[DFT-PBEsol] CoGe2 in Cmce: cell length a = 10.76 Å, unit-cell edge length b = 5.597 Å, c-axis length = 5.601 Å, density = 8.039 g/cm3, average nearest-neighbour interatomic distance = 2.444 Å, shortest center-to-vertex distance in the Co coordination polyhedron = 2.438 Å [experiment: CoGe2 (face-centered orthorhombic): density 7.5 g/cm³]
[DFT-PBE] rhombohedral Ho2Mn6Fe11 in R-3m: cell length a = 8.388 Å, c-axis length = 11.91 Å
[DFT-PBE] monoclinic ordered In0.125Ga0.5Al0.375N in Cm, +1% [001] uniaxial strain: cell length a = 11.88 Å, unit-cell edge length b = 3.213 Å, c-axis length = 11.31 Å, density = 5.124 g/cm3, average nearest-neighbour interatomic distance = 1.947 Å, shortest center-to-vertex distance in the Al coordination polyhedron = 1.914 Å
[DFT-PBE] tetragonal ordered W0.5Mo0.5O3 in P4/mmm: cell length a = 5.405 Å, c-axis length = 3.821 Å, density = 5.590 g/cm3, average nearest-neighbour interatomic distance = 1.909 Å
[DFT-PBEsol] tetragonal ZrMoC2 in P4/mmm: cell length a = 3.183 Å, c-axis length = 4.460 Å, density = 7.761 g/cm3, average nearest-neighbour interatomic distance = 2.230 Å, shortest center-to-vertex distance in the C coordination polyhedron = 2.230 Å, maximum distance from C to its first-shell neighbors = 2.251 Å
[DFT-PBEsol] rhombohedral La4Zr3O12 in R-3, +1% biaxial strain parallel to (0001): cell length a = 5.863 Å, c-axis length = 26.13 Å, density = 6.541 g/cm3, average nearest-neighbour interatomic distance = 2.150 Å, shortest center-to-vertex distance in the Zr coordination polyhedron = 2.058 Å, maximum distance from Zr to its first-shell neighbors = 2.171 Å
[PBE+U] tetragonal NaPdFeF6 in P4_2nm: cell length a = 4.990 Å, c-axis length = 9.883 Å
[DFT-r2SCAN] tetragonal ordered PbSnSe1.5S0.5 in I4/mmm, at 1 GPa: cell length a = 6.015 Å, c-axis length = 12.05 Å, density = 7.014 g/cm3, average nearest-neighbour interatomic distance = 2.980 Å, shortest center-to-vertex distance in the S coordination polyhedron = 2.933 Å, maximum distance from S to its first-shell neighbors = 3.007 Å